r²SCAN run on PdTi2Se4 in C2/m finished: minimum Ti–Se interatomic distance = 2.56 Å, minimum Pd–Se interatomic distance = 2.64 Å
r2SCAN+rVV10 run on Li2TlPSe4 in I-42m finished: mean Li Bader volume = 4.2 Å3, mean Tl Bader volume = 28.9 Å3, mean P Bader volume = 14.8 Å3, mean Se Bader volume = 35.4 Å3
r²SCAN run on Ba2RhAu in Amm2 finished: R at λ = 450 nm = 49 %, R at λ = 550 nm = 49 %, R at λ = 633 nm = 49 %, R at λ = 650 nm = 49 %
r²SCAN run on ordered BaSr1.5Ca0.5MgSi2O8 in P3m1 finished: CBM effective mass = 0.44 mₑ
r²SCAN run on Sc4C2Sb in Cmcm finished: density of states at the Fermi level = 0.32 per eV per atom
r²SCAN run on KMg4(PO4)3 in Pnnm finished: c-axis hole effective mass = 6.3 mₑ, hole effective mass along the b axis = 15 mₑ, hole eff. mass (a direction) = 37 mₑ
r2SCAN+U run on Cs2RbWF6 in Fm-3m finished: per-atom electron population of the occupied F(2p) states = 5.7, band center ε_2p − E_VBM of occupied F states = -4.86 eV
r2SCAN+rVV10 run on Pb3O2(TeO3) in Cmc2_1 finished: ΔE_f = -1.3 eV atom⁻¹